Calculated properties

compound & space group & functional & result \\
\hline
Cd2Ga2Gd3MgPd & Amm2 & DFT (r2SCAN) & magnetic moment per atom 2.49 μB per atom \\
Sr2Au3 & Cmcm & DFT (r2SCAN) & imaginary dielectric function ε_2 (interband only) at 3 eV 8.1; imaginary dielectric function ε_2 (interband only) at 5 eV 4.4 \\